Computed values

A Cl atom (in Cl4Nb; bonded to Nb; one of 2 alike) of reacted NbCl5 (split into Cl4Nb (on Al and O) and Cl (on Al)) on clean α-Al<sub>2</sub>O<sub>3</sub>(0001) (surface coverage 0.73 nm⁻²) was studied in r²SCAN+rVV10 (remark: other products may be lower), where its d_Cl-Nb equals 2.32 angstrom and its vertical offset Δz from the highest non-H atom of the pre-adsorption surface equals 3.2 angstrom.